crystal & symmetry & case & functional & remark & result \\
\hline
cubic BAs & - & Ag dopant on a B site (Ag$_\text{B}$) & DFT-HSE06 & less sure for a partly filled d or f shell & charge-state transition level (0/+1) referenced to the VBM 0.35 eV; charge-state transition level (0/+1) under the CBM 1.48 eV; charge-state transition level (-1/0) referenced to the VBM 0.83 eV; charge-state transition level (-1/0) under the CBM 1.00 eV; charge-state transition level (-2/-1) referenced to the VBM 1.43 eV; charge-state transition level (-2/-1) under the CBM 0.39 eV \\
reaction Rh(Me-amd)(CO)$_{2}$* → Rh(CH$_{3}$NC(CH$_{3}$)NCH$_{2}$)(CO)$_{2}$* + H* on Rh(111) precovered with 11.4 Al per nm² & - & 1.57 nm² cell, Me-amd: N,N'-dimethylacetamidinate & optB88-vdW//rev-vdW-DF2 & the same calculation in rev-vdW-DF2 missed its lab check on clean surfaces' barriers; the surface itself rearranges; the layer rearranges into a higher form than its reference, and a lower one may exist; an adsorbed state may be short-lived; it may split as it lands; the layer has a lower arrangement that the search missed; the search may have missed a lower arrangement of the layer & E$_{a}$ from the adsorbed reactant 0.87 eV \\
reaction Mo((CH3)3CN)2(N(CH3)2)2* → Mo((CH3)3CN)2(N(CH3)2)* + N(CH3)2* on Si-terminated tetragonal MoSi2(112) precovered with 1.8 (CH3)3CN per nm² & - & surface cell area 1.65 nm² & r²SCAN+rVV10//rev-vdW-DF2 & the same calculation in rev-vdW-DF2 missed its lab check on clean surfaces' barriers; the barrier may be far too high, as the path may not begin at the reactant's lowest pose; the surface itself rearranges; the layer rearranges into a higher form than its reference, and a lower one may exist; the clean surface was searched harder than the layer & coverage-induced shift of the transition-state energy from its clean-surface value, both relative to the gas phase 2.00 eV \\
F-for-NH$_{2}$ exchanged GaN(10$\bar{1}$0) at 1.0 per nm², with one NH$_{2}$ on each top Ga and one H on each top N before the exchange & - & 0.99 nm² surface cell & r²SCAN+rVV10 & - & vacuum level shift relative to the unmodified surface, referenced to the electrostatic potential deep in the slab 0.30 eV \\
amorphous ternary oxide containing gallium and zinc in a mole ratio of 1 to 1 & - & O atom (of a hydroxyl; neighbours Ga at 1.88 Å (which has 5 O), Zn at 2.12 Å (4 O); H at 0.970 Å; 0.97 Å from the defect) at interstitial H (charge +1; as a hydroxyl; nearest metals Ga at 2.4 Å, Zn at 2.7 Å, Ga at 2.8 Å, Zn at 2.8 Å and Ga at 3.4 Å), 1 eV broadening applied, energy calibrant: measured ZnO peak & LAK with a full core hole on r²SCAN geometries & such values missed their lab check; a learned potential made the glass & oxygen K-edge photoabsorption onset (defined by σ reaching 0.25 Mb) 533.65 eV; normalized first moment of the O K-edge XAS spectrum over 528–548 eV 539.14 eV; oxygen K-edge absorption peak energy (1st of 2 peaks) 536.0 eV; position of the 2nd of 2 oxygen K-edge absorption peaks 540.5 eV \\
zircon-type ZrSiO$_{4}$ & - & P dopant on a Si site (P$_\text{Si}$), Cs-symmetric defect, net charge -1 & PBEsol at r²SCAN's lattice & - & mean separation of the defect's phosphorus atom from 3 neighbouring oxygen atoms 1.592 angstrom \\
the aqueous cleavage of the Si-H bond of Si(SiH3)3-H (a cluster model of silicon) by F⁻ & - & 1 further explicit water, etchant at 1 mol/L, associative path & r²SCAN-D4/SMD//B3LYP-D4 & this method missed its lab check; the change with temperature is unreliable; with so few waters the barrier may be far off & log10 of the Eyring rate constant per bond (s⁻¹) at 80 °C and 1 M etchant 2.0 \\
interstitial H near the interface of Al2O3 on 4H-SiC(0001) & - & 3.8 Å into the amorphous Al2O3 from interface 2, the C face, (000-1), of 4H-SiC against Al2O3, bonded to 2 O at charge +1, bonded to 1 O at charge -1, Fermi level at the VBM of 4H-SiC, against H2 molecules & DFT-r2SCAN & one site in one model; includes a wider rearrangement of the stack; not checked against measurements & formation energy, charge state +1 -0.94 eV \\
Ag adatom on Al(110) & - & - & transition-state theory on PBEsol with r²SCAN+rVV10's prefactor & the same calculation in r2SCAN+rVV10 missed its lab check on barriers; the prefactor is assumed, and may be tenfold off & exchange rate per path with a surface atom at 25 °C 1.1e+06 s⁻¹; exchange rate per path with a surface atom at 100 °C 2.1e+07 s⁻¹; exchange rate per path with a surface atom at 250 °C 5.9e+08 s⁻¹; exchange rate per path with a surface atom at 400 °C 3.8e+09 s⁻¹ \\
Al1 C1 V2 & #194 & MAX phase, uniaxial tension along [10$\bar{1}$0], all other stress components relaxed & DFT-PBEsol & not checked against measurements & critical engineering strain ε$_{c}$ at peak tensile stress 25 % \\
SiH$_{3}$Cl* → SiH$_{3}$* + Cl* on Ni/Si-terminated NiSi(111) with 1.7 preadsorbed CH$_{2}$CHCH$_{2}$ per nm² & - & surface cell area 1.16 nm² & harmonic transition-state theory on r²SCAN+rVV10//rev-vdW-DF2 & the same calculation in rev-vdW-DF2 missed its lab check on clean surfaces' barriers & decadic logarithm of the forward rate coefficient in s⁻¹ at 200 °C 10.1; decadic logarithm of the forward rate coefficient in s⁻¹ at 300 °C 10.5; decadic logarithm of the forward rate coefficient in s⁻¹ at 400 °C 10.7; log10 of the reverse reaction rate per site in s⁻¹ at unit coverages and 300 °C -1.8; log10(s$_{r}$) at 300 °C, with s$_{r}$ the reactive sticking coefficient without blocking by the layer -0.5 \\
m-HfO$_{2}$ & - & In-H pair (In$_\text{Hf}$–H$_\text{i}$), total magnetic moment 1 μB for q = -1 and 0 μB for q = -2, metastable configuration at q = -1 & HISS & one charge is never the lowest (negative U); the pair isn't bound at some charges & configuration coordinate displacement ΔQ for the -1/-2 transition 3.71 amu^½ Å; maximum displacement of any atom between the q = -1 and q = -2 geometries 0.57 angstrom \\
pristine Mo(110) & - & Si atom (in C2H6FSi; bonded to F and 2 C, and to 2 Mo of the surface) of reacted SiMe3F (split into C2H6FSi (on Mo) and CH3 (on Mo)), coverage 0.89 × 10¹⁴ cm⁻² & r²SCAN+rVV10 & other products may be lower & bond distance R(Si–F) 1.70 angstrom; distance from Si to its nearest bonded C neighbour 1.88 angstrom; maximum Si–C bond length 1.91 angstrom; minimum Si–Mo bond distance to the substrate 2.62 angstrom; d$_{max}$(Si–Mo_surf) 2.72 angstrom; vertical distance above the highest heavy atom of the adsorbate-free surface 2.3 angstrom \\
Ge_Sn-doped Zn$_{2}$SnO$_{4}$ (P$_{4122}$) at 25% site fraction, 3.1×10²¹ Ge/cm³ & - & neutral dopants in a periodic supercell, undoped r2SCAN lattice parameters, without SOC & HSE06 on r²SCAN geometries & not checked against measurements & number of delocalized host-band carriers per dopant atom 0.00; calculated energy gap of the pure host crystal 3.228 eV \\
the gas-phase dissociation Co(NH2)(cod) → Co(NH2) + cod & - & cod: 1,5-cyclooctadiene & r²SCAN-D4//ωB97X-D3(BJ) & not checked against measurements & BDE(0 K) 2.46 eV \\
gaseous Si(NEt2)(OMe)2 & - & name: (diethylamido)dimethoxosilicon & binary-encounter-Bethe (BEB) theory on G0W0 levels//ωB97X-D3(BJ) & not checked against measurements & total electron impact ionisation cross-section at 50 eV 25.4 Å²; total electron impact ionisation cross-section at 70 eV 27.0 Å²; total electron impact ionisation cross-section at 100 eV 26.4 Å²; total electron impact ionisation cross-section at 200 eV 21.1 Å²; total electron impact ionisation cross-section at 500 eV 12.4 Å²; total electron impact ionisation cross-section at 1000 eV 7.55 Å² \\
bare Ir(111) surface & - & band of the C-C stretch of CH3 bonded to C (2 modes per cell) at the reacting site after the step ZnEt* → Zn* + Et* (earlier: ZnEt2 dissociates at its bond to Et), cell area 1.0 nm² & r²SCAN+rVV10 & the product may have lower forms & average bond length for the stretching mode 1.514 angstrom \\
corundum (Al$_{2}$O$_{3}$) & - & Ta dopant on an Al site (Ta$_\text{Al}$), charge state +2 & HSE06 (partly with r²SCAN force constants) + T-matrix & not checked against measurements; the defect's scattering is probably a little low; a charged defect's resonance can depend on the cell's size & lowest resonance frequency of phonon scattering from scattering phase shifts, sharp and broad resonances alike 3.5 THz \\
wz-GaN:Li,Ta with 8.33% Li and 8.33% Ta as percentages of all cation sites & - & zero external stress, single Ga$_{40}$Li$_{4}$Ta$_{4}$N$_{48}$ SQS cell, concerted ferroelectric switching via layered hexagonal geometry & DFT (LDA) & the same calculation in r2SCAN+rVV10 missed its lab check; real films switch at far lower fields & intrinsic switching field from the maximum slope of the energy path, forward 25.7 MV/cm; intrinsic E$_{c}$ from the steepest slope of the path (backward) 25.3 MV/cm \\
beta-Ga$_{2}$O$_{3}$ & #12 & P dopant on an O site (P$_\text{O}$), O site with Ga coordination number 4 and average bond distance 2.01 Å, supercell moment 0 μB for charge +5, 1 μB for charge +4 & DD-r²SCAN & it has rearranged away from the named sites; the same atoms are lower as another defect; one charge is never the lowest (negative U); an unsure charge correction & configuration coordinate displacement ΔQ for the +5/+4 transition 4.23 amu^½ Å; maximum displacement of any atom between the q = +5 and q = +4 geometries 0.45 angstrom \\
bixbyite In$_{2}$O$_{3}$ & #206 & Se dopant on an O site (Se$_\text{O}$), N↑ − N↓ equivalent to 1 μB at q = +5 and 0 μB at q = +4 & DFT-r2SCAN & it has rearranged away from the named sites; one charge is never the lowest (negative U); an unsure charge correction; one charge would lose its carrier to a band; from an extrapolated curve; such values missed their lab check & energy released on relaxing charge state +5 from the equilibrium geometry of charge state +4 to its own 0.69 eV; S (q = +5, from the q = +4 geometry) 22 \\
diffusion of the pair of substitutional Cl and a vacancy on Al sites along the Σ5 (310)[001] symmetric tilt grain boundary in θ-CuAl2 & - & - & DFT-PBEsol & not checked against measurements & migration barrier along [001] 1.33 eV \\
reaction Ni(cyclo[C(CHCH3)CHCHCHCH])(EtCp)* → Ni(EtCp)* + cyclo[C(CHCH3)CHCHCHCH]* on Al-terminated Ni2Al3(10-11) & - & - & rev-vdW-DF2 & - & transition-state Ni–C bond length for the bond being broken 2.40 angstrom; ν$_{imag}$ of the transition state (magnitude, slab frozen) 81 cm-1; transition-state net Bader charge of the adsorbate -3.70 e; ZPE(TS) − ZPE(reactant state) -0.02 eV \\
amorphous In-Ga-Zn oxide (In:Ga:Zn = 2:3:1) & - & O atom (bonded to 3 In and 1 Ga; 2.66 Å from the defect) at an O vacancy with one H 4.2 Å away (charge -1; as H on metal; the missing O was bonded to 2 In and 2 Ga; the metals nearest to the vacant site are In at 1.6 Å, Zn at 1.8 Å, Ga at 1.9 Å, Ga at 3.1 Å and Ga at 3.6 Å) & DFT-r2SCAN & not checked against measurements; a learned potential made the glass; it may ionize in a larger cell; metals trap two of the electrons, and in HSE06 such forms are almost never as stable as charge +1; without the cell's charged background, about 0.2 eV higher per unit of positive charge; with the core hole its sign may differ & initial-state O 1s core-level binding energy shift relative to the O average in the defect-free film -0.03 eV; change in the atom's initial-state O 1s binding energy on introducing the defect -0.01 eV \\